DFT results

crystal	symmetry	case	method	remark	E_form [eV]
Cu2HgBr3I	Cm	neutral Br-on-I antisite, 35-atom cell, from the pure elements	r2SCAN meta-GGA	-	-0.19
Ag5Pb2O6	P-31m	neutral C interstitial, 26-atom cell, from the pure elements	r2SCAN+SOC	doubtful: it includes the strain energy of another functional's geometry	0.90
intermetallic Sc3NbPd12	P4/mmm, tetragonal	neutral scandium-on-palladium antisite defect (site 1 of 5), 32-atom cell, μi = μi(pure element)	PET-OMat-S (machine-learned potential)	-	0.83
intermetallic BaAuIn3	I4mm, tetragonal	neutral vacancy on the indium sublattice (4-fold site), 25-atom cell, μi = μi(pure element)	r2SCAN meta-GGA	-	1.22
AlB2P3	P3m1	neutral Al vacancy (site 2 of 2), 36-atom cell, from the pure elements	r2SCAN meta-GGA	-	1.71
YMo6Se8 (yttrium molybdenum selenide)	R-3, rhombohedral	neutral yttrium self-interstitial, 30-atom cell, μi = μi(pure element)	PET-OMat-S (machine-learned potential)	-	-0.50
Ge2 Si4 Sn1	Imm2, orthorhombic	neutral vacancy on the tin sublattice (next to 2 Ge and 2 Si), 28-atom cell, μi = μi(pure element)	MACE-MPA-0 (machine-learned potential)	-	1.85
SnGe7Se3Te5	Pm	neutral Ge-on-Se antisite (site 1 of 3), 32-atom cell, from the pure elements	r2SCAN meta-GGA	-	1.76
intermetallic RhNiZn2	P4/mmm, tetragonal	neutral zinc-on-rhodium antisite defect, 32-atom cell, μi = μi(pure element)	HSE06 hybrid DFT	doubtful: it includes the strain energy of another functional's geometry	1.15
Lu5 O1 Si3	Fmmm, orthorhombic	neutral vacancy on the lutetium sublattice (17-fold site), 36-atom cell, μi = μi(pure element)	HSE06 hybrid DFT	doubtful: it includes the strain energy of another functional's geometry	2.19
InGa7P2As6	Cmm2	neutral As-on-Ga antisite (site 1 of 5), 32-atom cell, from the pure elements	mBEEF	doubtful: it includes the strain energy of another functional's geometry	2.37
CsRbK2OI2	I4mm	neutral Cs-on-Rb antisite, 35-atom cell, from the pure elements	r2SCAN+D3(BJ)	-	-0.10
Al3 As2 B1 P2	R3m, rhombohedral	neutral vacancy on the boron sublattice, 32-atom cell, μi = μi(pure element)	GAM	doubtful: it includes the strain energy of another functional's geometry	0.40
intermetallic Pd9GaSn2	I4mm, tetragonal	neutral vacancy on the tin sublattice (site 2 of 2), 24-atom cell, μi = μi(pure element)	HSE06 hybrid DFT	doubtful: it includes the strain energy of another functional's geometry	3.58
As1 Au1 S4	P-1, triclinic	neutral vacancy on the sulfur sublattice (site 2 of 4), 36-atom cell, μi = μi(pure element)	DFT-LDA	doubtful: it includes the strain energy of another functional's geometry	1.09
intermetallic Pt3AuZn2	P4/mmm, tetragonal	neutral vacancy on the platinum sublattice (next to 4 Pt and 8 Zn), 24-atom cell, μi = μi(pure element)	r2SCAN+rVV10	-	1.31
Sr2RhCoSi2 (strontium rhodium cobalt silicide)	P-4m2, tetragonal	neutral vacancy on the cobalt sublattice, 24-atom cell, μi = μi(pure element)	vdW-DF	doubtful: it includes the strain energy of another functional's geometry	1.88
K2TaNbO6 (potassium tantalum niobium oxide)	Imm2, orthorhombic	neutral vacancy on the oxygen sublattice (site 1 of 3), 30-atom cell, μi = μi(pure element)	DFT-LDA	doubtful: it includes the strain energy of another functional's geometry	5.91
Engel's salt (KMgH9C2O10)	-	neutral hydrogen self-interstitial, 46-atom cell, μi = μi(pure element)	PBEsol+D3	doubtful: it includes the strain energy of another functional's geometry	2.30
intermetallic ScCu8Sn3	P3m1, trigonal	neutral copper-on-tin antisite defect (next to 12 Cu, 1 Sc and 3 Sn), 36-atom cell, μi = μi(pure element)	r2SCAN meta-GGA	-	-0.47
TiP2S6	R3	neutral Li interstitial, 36-atom cell, from the pure elements	DFT-LDA	doubtful: it includes the strain energy of another functional's geometry	-2.16
CdHg2S3 (cadmium mercury sulfide)	Cm, monoclinic	neutral vacancy on the mercury sublattice, 30-atom cell, μi = μi(pure element)	HSE06 hybrid DFT	doubtful: it includes the strain energy of another functional's geometry	3.56
intermetallic Ti4CuAl5	P3m1, trigonal	neutral vacancy on the aluminum sublattice (site 4 of 5), 40-atom cell, μi = μi(pure element)	r2SCAN meta-GGA	-	2.27
Ca2LaAgF8 (calcium lanthanum silver fluoride)	I4/mmm, tetragonal	neutral vacancy on the calcium sublattice, 24-atom cell, μi = μi(pure element)	HSE06 hybrid DFT	doubtful: it includes the strain energy of another functional's geometry	10.84
Rb2CaZn2S4 (rubidium calcium zinc sulfide)	C2/m, monoclinic	neutral vacancy on the sulfur sublattice (3-fold site), 36-atom cell, μi = μi(pure element)	optPBE-vdW	doubtful: it includes the strain energy of another functional's geometry	3.29
HfTa5C6 (hafnium tantalum carbide)	P-3m1, trigonal	neutral vacancy on the tantalum sublattice (site 2 of 3), 48-atom cell, μi = μi(pure element)	HSE06 hybrid DFT	doubtful: it includes the strain energy of another functional's geometry	4.64
Ge3 N8 Si3	P3, trigonal	neutral lithium interstitial, 28-atom cell, μi = μi(pure element)	LAK	doubtful: it includes the strain energy of another functional's geometry	1.63
intermetallic NbRu2Cu	P4/mmm, tetragonal	neutral copper-on-niobium antisite defect, 32-atom cell, μi = μi(pure element)	PET-OMat-S (machine-learned potential)	-	2.20
As1 Cu1 O4	C2/c, monoclinic	neutral vacancy on the oxygen sublattice (site 1 of 2), 36-atom cell, μi = μi(pure element)	r2SCAN+D4	-	2.12
Cd2Zn6S5Se3	P3m1	neutral S vacancy (site 3 of 5), 48-atom cell, from the pure elements	HSE06 hybrid DFT	-	4.09
intermetallic PtAu3Ag4	P-1, triclinic	neutral vacancy on the silver sublattice (next to 6 Ag, 5 Au and 1 Pt), 32-atom cell, μi = μi(pure element)	HSE06 hybrid DFT	doubtful: it includes the strain energy of another functional's geometry	0.69
mercury indium sulfide (HgIn2S4)	Fd-3m, cubic	neutral sulfur-on-mercury antisite defect, 28-atom cell, μi = μi(pure element)	DFT-LDA	doubtful: it includes the strain energy of another functional's geometry	1.70